First-principles data

We ran r²SCAN on an In-for-Ru substitution (In_Ru) in Ba2LaO6Ru in R-3 (1 in every 4 substituted) (remark: not the ground state) and found that its largest atomic spin magnetic moment is 1.612 μB. We ran vdW-DF-cx on Ba2CaCr2O6 in I4/mmm and found that its largest atomic spin magnetic moment is 2.696 μB. When MgVO3 in Cmcm is calculated with r²SCAN, the largest atomic spin magnetic moment is 0.789 μB. We ran r²SCAN on a Re-for-Nb substitution (Re_Nb) in ilmenite lithium niobate (1 in every 8 substituted) (remark: doubtful) and found that its largest atomic spin magnetic moment is 1.011 μB. We ran r²SCAN+rVV10 on Ba2HO6Os in Cm (remark: not the ground state) and found that its largest atomic spin magnetic moment is 0.434 μB. When Cr3InTe8V in R3m is calculated with HISS, the largest atomic spin magnetic moment is 3.510 μB. When the Cl6ReTl2(111) surface in Fm-3m (11.2 Å thin film) is calculated with HSE (remark: not the ground state), the largest atomic spin magnetic moment is 2.090 μB. We ran BEEF-vdW on the (11-20) surface of BaRhBiO6 in P312 (5.4 Å film) and found that its largest atomic spin magnetic moment is 0.000 μB. We ran DD-RSH-CAM on Br5IMg2Mn in Cm and found that its largest atomic spin magnetic moment is 4.745 μB. When a Nb-for-Hf substitution (Nb_Hf) in BiHf2NaO6 in C2/m (1 in every 6 substituted) is calculated with HISS (remark: doubtful: differences from other cells or methods may come from unequal k-meshes, smearings or other settings), the largest atomic spin magnetic moment is 0.465 μB. When CuO8P2Sr2 in C2/m is calculated with LMBJ (remark: not the ground state), the largest atomic spin magnetic moment is 0.820 μB. When a neutral Sn vacancy in SnSi11 in C222 (48-atom cell) is calculated with LDA, the largest atomic spin magnetic moment is 0.000 μB. We ran r²SCAN on the (0001) surface of NpI3 in P63/m (9.1 Å film) (remark: not the ground state) and found that its largest atomic spin magnetic moment is 3.901 μB. We ran r²SCAN on a neutral O vacancy (Vac_O) (site 1 of 5) in O10Te2V2Zn in P-1 (cell size N_atoms = 30) (remark: doubtful: differences from other cells or methods may come from unequal k-meshes, smearings or other settings) and found that its largest atomic spin magnetic moment is 0.768 μB. When the (100) surface of NpAl4 in Imma (6.6 Å film) is calculated with GGA-PBEsol (remark: not the ground state), the largest atomic spin magnetic moment is 3.735 μB. We ran r²SCAN on a neutral Ag interstitial in KAgCl3 in C2/c (30-atom cell) and found that its largest atomic spin magnetic moment is 0.144 μB. We ran r²SCAN on the (11-20) surface of nickel trifluoride (NiF3) in R-3 (9.6 Å thin film) and found that its largest atomic spin magnetic moment is 1.045 μB. When CrH6Rb3 in Fm-3m is calculated with AM05, the largest atomic spin magnetic moment is 2.953 μB. When the CsF6Re(11-20) surface in R-3 (8.0 Å thin film) is calculated with HSE, the largest atomic spin magnetic moment is 1.122 μB. We ran r²SCAN on Cl6Cs2Mn in Fm-3m and found that its largest atomic spin magnetic moment is 3.010 μB. When Cu2O10P2U in C2/m is calculated with GGA-PBEsol, the largest atomic spin magnetic moment is 0.611 μB. We ran HSE on Ba3Fe2InO9 in P-3m1 and found that its largest atomic spin magnetic moment is 3.497 μB. When NiCr2TiO6 in R3 is calculated with Hartree-Fock, the largest atomic spin magnetic moment is 2.754 μB. When a Bi-for-Sn substitution (Bi_Sn) in a sheet of S4SnTe (1 in every 12 substituted) is calculated with GGA-PBEsol, the largest atomic spin magnetic moment is 0.043 μB. When the FMnO3Sr2(100) surface in P4/nmm (7.6 Å thin film) is calculated with r²SCAN+rVV10 (remark: not the ground state), the largest atomic spin magnetic moment is 3.311 μB. We ran HSE on HfO4V in C2/m and found that its largest atomic spin magnetic moment is 0.793 μB. We ran AM05 on C2Co3O10Se2 in C2/m and found that its largest atomic spin magnetic moment is 2.588 μB. When EuFeO3 in Pnma is calculated with HISS (remark: not the ground state), the largest atomic spin magnetic moment is 5.969 μB. We ran HSE on Gd3SnO in C222 and found that its largest atomic spin magnetic moment is 7.139 μB. When C2CdCoO6 in R-3 is calculated with r²SCAN, the largest atomic spin magnetic moment is 2.668 μB. We ran r²SCAN on a neutral O vacancy (2-fold site) in BaTl2Cr2O8 in R-3m (26-atom cell) (remark: doubtful) and found that its largest atomic spin magnetic moment is 1.403 μB. We ran GGA-PBEsol on vanadium dioxide (VO2) in Pbca and found that its largest atomic spin magnetic moment is 0.863 μB.